DFT results

At the LAK on r²SCAN geometries level, an O atom (bonded to 2 In and 2 Zn; 2.58 Å from the defect) at an O vacancy holding two H (charge 0; as two H on metals; the missing O was bonded to 2 In, 1 Ga and 1 Zn; nearest metals Ga at 1.7 Å, Zn at 2.1 Å, In at 2.5 Å, In at 2.8 Å and Ga at 2.9 Å) in amorphous InGaZnO4 of low density (5.53 g/cm³) (remark: such values missed their lab check; a learned potential made the glass) shows a ¹⁷O C_Q of -1.69 MHz. At the transition-state theory on HSE06-D3(BJ)//r²SCAN+rVV10 level, RuO4 adsorbed on a full inhibitor layer of butylphosphonic acid (bound by BuPO3H2 + OH* → PC4H10O3* + H2O; 0.7 per nm²) on SiOCH, modeled as methylated amorphous SiO2 with 2.8 Si-CH3 and 1.4 OH per nm² (1.45 nm² cell, gas at 10 Pa) (remark: not checked against measurements; one patch of a glass that a learned potential made; the slab may have a lower form; with estimated vibrations) shows a log10(θ) at adsorption-desorption equilibrium for the intact molecule, 250 °C, reactions ignored of -7.7.